{"formula": "hydroxylated m-HfO2(-111) surface, 2.3 terminal OH groups and 2.3 bridging OH groups per nm²", "case": "ordered monolayer of the aminosilane C14H16F17NSi (O-H* + R-SiMe2(NMe2) → O-SiMe2R* + HNMe2, R = 1H,1H,2H,2H-perfluorodecyl), grafting density 2.29 molecules/nm², 1 per simulation cell", "xc": "rev-vdW-DF2", "remark": "not checked against measurements", "energy change per molecule on reaction of the gas with the uncoated surface (negative if energy is released) [eV]": -1.56, "area-normalized reaction energy with respect to the uncoated substrate and the vapor (negative values favorable) [eV/nm²]": -3.6}
{"formula": "pristine Ni(111)", "case": "ordered monolayer of the alcohol C8H18O (R-OH → RO* + ½ H2, R = octyl), grafting density 5.5 molecules/nm², 2 per simulation cell", "xc": "optB88-vdW on rev-vdW-DF2 geometries", "remark": "not checked against measurements", "energy change per molecule on reaction of the gas with the uncoated surface (negative if energy is released) [eV]": -1.35}
{"formula": "adsorbate-free TiN(100)", "case": "ordered monolayer of the amine C10H6F17N (R-NH2 → RNH2*, R = 1H,1H,2H,2H-perfluorodecyl), grafting density 3.74 molecules/nm², 2 per simulation cell", "xc": "rev-vdW-DF2", "remark": "not checked against measurements", "energy change per molecule on reaction of the gas with the uncoated surface (negative if energy is released) [eV]": -1.52, "area-normalized reaction energy with respect to the uncoated substrate and the vapor (negative values favorable) [eV/nm²]": -5.7, "work function of the surface without the monolayer [eV]": 3.18}
{"formula": "bare AlN(10-10)", "case": "ordered monolayer of the sulfonic acid C6H6O3S (R-SO3H → RSO3* + H*, R = phenyl, H* on a surface anion), 2.59 molecules per nm², 2 per cell", "xc": "BEEF-vdW on rev-vdW-DF2 geometries", "remark": "not checked against measurements", "energy change per molecule on reaction of the gas with the uncoated surface (negative if energy is released) [eV]": -4.82}